compound	case	functional	remark	result
α-cristobalite SiO2(101) with 2.4 OSiMe3 and 2.4 OH per nm²	C atom (in a molecule with no bond to the surface; bonded to 3 C) of intact adsorbed benzaldehyde, coverage 0.61 per nm²	PBEsol ΔSCF on r2SCAN+rVV10 geometries	not checked against measurements; one of several forms of this termination; at best metastable, as a reacted form is lower	core-level C 1s binding-energy shift (relative to C bonded to 3 C in gaseous benzaldehyde) -0.60 eV
aqueous-phase scission by H3PO4 of the silicon–oxygen bond in SiF3-OPO(OH)2 (a cluster representing phosphorus-doped silica glass)	associative pathway, 3 additional explicit waters, etchant concentration 1 mol/L	r2SCAN-D4/SMD//B3LYP-D4	this method missed its lab check; the change with temperature is unreliable	base-10 logarithm of the per-bond Eyring rate in s⁻¹ at 80 °C and an etchant concentration of 1 mol L⁻¹ 7.6; base-10 logarithm of the per-bond Eyring rate in s⁻¹ at 160 °C and an etchant concentration of 1 mol L⁻¹ 8.6
cubic yttrium oxide	Ca_Y-F_O associate, charge -1, spin 1/2, on the Y site with 6 O at a mean 2.28 Å, about C1 symmetry, nucleus: Y with 6 O at 2.27 to 2.34 Å, 3.83 Å from the atom with the most spin	DD-PBE0 on HSE06 geometries	-	spin-up minus spin-down electron count in the atom's Voronoi cell 0.114 electrons
amorphous gallium zinc oxide with an atomic Ga:Zn ratio of 2:1	Ga atom (bonded to 4 O at 1.82 to 1.87 Å), non-defective cell, melt-quench realization 3	LAK on r2SCAN geometries	such values missed their lab check; a learned potential made the glass	⁷¹Ga quadrupole coupling constant (C_Q) -11.3 MHz